crystal, functional, remark, result
Ga0.125In0.875As/In0.25Al0.75As0.8125Sb0.1875 heterojunction on In0.625Al0.375As(001), HSE06 + spin-orbit coupling, -, CBO (In0.25Al0.75As0.8125Sb0.1875 − Ga0.125In0.875As) 0.998 eV; VBO (Ga0.125In0.875As − In0.25Al0.75As0.8125Sb0.1875) 0.213 eV; calculated energy gap of Ga0.125In0.875As 0.362 eV; calculated energy gap of In0.25Al0.75As0.8125Sb0.1875 1.57 eV
InSb0.0625As0.9375/AlSb heterojunction on GaSb(001), HSE06 + spin-orbit coupling, -, CBO (AlSb − InSb0.0625As0.9375) 1.39 eV; VBO (InSb0.0625As0.9375 − AlSb) -0.140 eV; calculated energy gap of InSb0.0625As0.9375 0.208 eV; calculated energy gap of AlSb 1.46 eV
Cd0.6875Zn0.3125Se/Cd0.75Mg0.25S0.75Se0.25 heterojunction on InP(001), HSE06 + spin-orbit coupling, -, CBO (Cd0.75Mg0.25S0.75Se0.25 − Cd0.6875Zn0.3125Se) 0.177 eV; VBO (Cd0.6875Zn0.3125Se − Cd0.75Mg0.25S0.75Se0.25) 0.596 eV; calculated energy gap of Cd0.6875Zn0.3125Se 1.56 eV; calculated energy gap of Cd0.75Mg0.25S0.75Se0.25 2.33 eV
Ga0.875In0.125N/AlN heterojunction on Al0.625Ga0.375N(0001), HSE06 + spin-orbit coupling, -, CBO (AlN − Ga0.875In0.125N) 1.81 eV; calculated energy gap of Ga0.875In0.125N 2.73 eV; calculated energy gap of AlN 5.43 eV
In0.875Ga0.125As0.4375P0.5625/Al0.75In0.25As heterojunction on InP(001), HSE06 + spin-orbit coupling, -, CBO (Al0.75In0.25As − In0.875Ga0.125As0.4375P0.5625) 0.714 eV; VBO (In0.875Ga0.125As0.4375P0.5625 − Al0.75In0.25As) 0.101 eV; calculated energy gap of In0.875Ga0.125As0.4375P0.5625 0.939 eV; calculated energy gap of Al0.75In0.25As 1.75 eV
Ga0.8125Al0.1875N/AlN heterojunction on AlN(0001), HSE06 + spin-orbit coupling, -, CBO (AlN − Ga0.8125Al0.1875N) 1.22 eV; calculated energy gap of Ga0.8125Al0.1875N 3.69 eV; calculated energy gap of AlN 5.64 eV
In0.5625Al0.0625Ga0.375As/In0.8125Al0.1875As on InP(001), HSE06 + spin-orbit coupling, -, CBO (In0.8125Al0.1875As − In0.5625Al0.0625Ga0.375As) 0.0617 eV; VBO (In0.5625Al0.0625Ga0.375As − In0.8125Al0.1875As) -0.00193 eV; calculated energy gap of In0.5625Al0.0625Ga0.375As 0.691 eV; calculated energy gap of In0.8125Al0.1875As 0.751 eV
Ge0.375Si0.625/Si0.34375Ge0.5625Sn0.09375 heterojunction on Ge0.375Si0.625(001), HSE06 + spin-orbit coupling, -, CBO (Si0.34375Ge0.5625Sn0.09375 − Ge0.375Si0.625) 0.0905 eV; VBO (Ge0.375Si0.625 − Si0.34375Ge0.5625Sn0.09375) -0.505 eV; calculated energy gap of Ge0.375Si0.625 0.990 eV; calculated energy gap of Si0.34375Ge0.5625Sn0.09375 0.576 eV
Zn0.75Hg0.25S/ZnSe0.625S0.375 heterojunction on ZnS0.875Se0.125(001), HSE06 + spin-orbit coupling, -, CBO (ZnSe0.625S0.375 − Zn0.75Hg0.25S) 0.643 eV; VBO (Zn0.75Hg0.25S − ZnSe0.625S0.375) -0.326 eV; calculated energy gap of Zn0.75Hg0.25S 2.31 eV; calculated energy gap of ZnSe0.625S0.375 2.62 eV
GaSb0.5As0.5/In0.1875Al0.8125As0.6875Sb0.3125 heterojunction on InP(001), HSE06 + spin-orbit coupling, -, CBO (In0.1875Al0.8125As0.6875Sb0.3125 − GaSb0.5As0.5) 0.430 eV; VBO (GaSb0.5As0.5 − In0.1875Al0.8125As0.6875Sb0.3125) 0.450 eV; calculated energy gap of GaSb0.5As0.5 0.741 eV; calculated energy gap of In0.1875Al0.8125As0.6875Sb0.3125 1.62 eV
Ga0.625In0.375As/In0.3125Al0.6875As0.875P0.125 heterojunction on Ga0.625In0.375As(001), HSE06 + spin-orbit coupling, -, CBO (In0.3125Al0.6875As0.875P0.125 − Ga0.625In0.375As) 0.755 eV; VBO (Ga0.625In0.375As − In0.3125Al0.6875As0.875P0.125) 0.377 eV; calculated energy gap of Ga0.625In0.375As 0.743 eV; calculated energy gap of In0.3125Al0.6875As0.875P0.125 1.87 eV
ZnSe/ZnSe0.5S0.5 heterojunction on GaAs(001), HSE06 + spin-orbit coupling, -, CBO (ZnSe0.5S0.5 − ZnSe) 0.0850 eV; VBO (ZnSe − ZnSe0.5S0.5) 0.194 eV; calculated energy gap of ZnSe 2.32 eV; calculated energy gap of ZnSe0.5S0.5 2.60 eV
In0.5625Al0.25Ga0.1875As/GaSb on In0.6Ga0.4As(001), HSE06 + spin-orbit coupling, -, CBO (GaSb − In0.5625Al0.25Ga0.1875As) 0.671 eV; VBO (In0.5625Al0.25Ga0.1875As − GaSb) -0.952 eV; calculated energy gap of In0.5625Al0.25Ga0.1875As 0.954 eV; calculated energy gap of GaSb 0.672 eV
YInO3/PbHfO3 on BaTiO3(001), a dielectric-dependent hybrid + spin-orbit coupling, this method failed a lab check: barrier for electrons, CBO (PbHfO3 − YInO3) -1.27 eV
Si0.03125Ge0.96875/Si0.625Ge0.375 on Si(001), HSE06 + spin-orbit coupling, -, CBO (Si0.625Ge0.375 − Si0.03125Ge0.96875) -0.252 eV; VBO (Si0.03125Ge0.96875 − Si0.625Ge0.375) 0.626 eV; calculated energy gap of Si0.03125Ge0.96875 0.483 eV; calculated energy gap of Si0.625Ge0.375 0.856 eV
GaAs0.0625Sb0.9375/In0.25Al0.75As on AlAs0.375Sb0.625(001), HSE06 + spin-orbit coupling, -, CBO (In0.25Al0.75As − GaAs0.0625Sb0.9375) 0.0343 eV; VBO (GaAs0.0625Sb0.9375 − In0.25Al0.75As) 0.943 eV; calculated energy gap of GaAs0.0625Sb0.9375 0.638 eV; calculated energy gap of In0.25Al0.75As 1.61 eV
Ga0.5In0.5As/In0.1875Al0.8125As0.625Sb0.375 heterojunction on InP(001), HSE06 + spin-orbit coupling, -, CBO (In0.1875Al0.8125As0.625Sb0.375 − Ga0.5In0.5As) 0.942 eV; VBO (Ga0.5In0.5As − In0.1875Al0.8125As0.625Sb0.375) -0.00747 eV; calculated energy gap of Ga0.5In0.5As 0.652 eV; calculated energy gap of In0.1875Al0.8125As0.625Sb0.375 1.59 eV
GaAs0.375Sb0.625/AlAs on In0.1875Ga0.8125As(001), HSE06 + spin-orbit coupling, -, CBO (AlAs − GaAs0.375Sb0.625) -0.102 eV; VBO (GaAs0.375Sb0.625 − AlAs) 1.27 eV; calculated energy gap of GaAs0.375Sb0.625 0.725 eV; calculated energy gap of AlAs 1.89 eV
GaSb0.125As0.875/Al0.6875In0.3125P heterojunction on GaAs(001), HSE06 + spin-orbit coupling, -, CBO (Al0.6875In0.3125P − GaSb0.125As0.875) 0.0324 eV; VBO (GaSb0.125As0.875 − Al0.6875In0.3125P) 0.997 eV; calculated energy gap of GaSb0.125As0.875 1.06 eV; calculated energy gap of Al0.6875In0.3125P 2.09 eV
Ga0.1875In0.8125As/In0.1875Al0.8125As0.4375Sb0.5625 heterojunction on In0.75Al0.25As(001), HSE06 + spin-orbit coupling, -, CBO (In0.1875Al0.8125As0.4375Sb0.5625 − Ga0.1875In0.8125As) 1.18 eV; VBO (Ga0.1875In0.8125As − In0.1875Al0.8125As0.4375Sb0.5625) -0.0780 eV; calculated energy gap of Ga0.1875In0.8125As 0.406 eV; calculated energy gap of In0.1875Al0.8125As0.4375Sb0.5625 1.51 eV
GaAs0.0625Sb0.9375/AlAs on In0.4875Ga0.5125As(001), HSE06 + spin-orbit coupling, -, CBO (AlAs − GaAs0.0625Sb0.9375) -0.281 eV; VBO (GaAs0.0625Sb0.9375 − AlAs) 1.29 eV; calculated energy gap of GaAs0.0625Sb0.9375 0.666 eV; calculated energy gap of AlAs 1.67 eV
GaSb/Al0.4375In0.5625As heterojunction on Al0.4375In0.5625As(001), HSE06 + spin-orbit coupling, -, CBO (Al0.4375In0.5625As − GaSb) -0.462 eV; VBO (GaSb − Al0.4375In0.5625As) 1.09 eV; calculated energy gap of GaSb 0.661 eV; calculated energy gap of Al0.4375In0.5625As 1.29 eV
In0.625Al0.375P/Zn0.75Mg0.25Se0.875Te0.125 on GaAs(110), HSE06 + spin-orbit coupling, this method failed a lab check: barrier for electrons, CBO (Zn0.75Mg0.25Se0.875Te0.125 − In0.625Al0.375P) -0.0446 eV
Ag0.5K0.5TaO3/AgTaO3 heterojunction on Ag0.5K0.5TaO3(001), a dielectric-dependent hybrid + spin-orbit coupling, this method failed a lab check: barrier for electrons, CBO (AgTaO3 − Ag0.5K0.5TaO3) 0.0538 eV